First-principles data

bixbyite In2O3 [Ia-3], Cu on In's site, charge +1, spin 3/2, on the In site with 6 O at a mean 2.18 Å, about C1 symmetry, nucleus: O with 1 Cu at 2.08 Å and 3 In at 2.16 to 2.22 Å, 2.08 Å from the atom with the most spin | DD-PBE0 on HSE06 geometries (remark: the ground state is unsure) | isotropic ¹⁷O hyperfine coupling a: -14.1 MHz | axial ¹⁷O hyperfine coupling b (A∥ = a + 2b): -8.87 MHz | quadrupole coupling eQVzz/h of ¹⁷O: -2.92 MHz | net spin on the atom (in its Voronoi cell): 0.152 electrons
a-InGaZnO₄ (cooling rate 270 K/ps), O atom (bonded to 2 In and 1 Ga; 3.29 Å from the defect) at an O vacancy (charge 0; the missing O was bonded to 2 Ga and 1 Zn; nearest metals Zn at 1.6 Å, Ga at 1.8 Å, Ga at 1.8 Å, Zn at 3.2 Å and In at 3.4 Å) | LAK on r2SCAN geometries (remark: such values missed their lab check; a learned potential made the glass) | quadrupole coupling C_Q of ¹⁷O: 4.15 MHz
CH₃CHCHC/t-WSi₂(112) (Si-terminated) | rev-vdW-DF2 (remark: this method missed its lab check) | formation energy (against CH4(g) and H2(g)): 3.05 eV
Si–Tc pair (neutral atoms, isolated), lowest electronic state found, classical scattering, repulsive part of the potential, Tc projectile on a stationary Si target, lab-frame energy | scalar-relativistic r2SCAN (remark: not checked against measurements) | nuclear stopping cross section (at 449 eV): 571 eV Å² | nuclear stopping cross section (at 1346 eV): 1050 eV Å² | nuclear stopping cross section (at 4486 eV): 1720 eV Å² | nuclear stopping cross section (at 13458 eV): 2480 eV Å²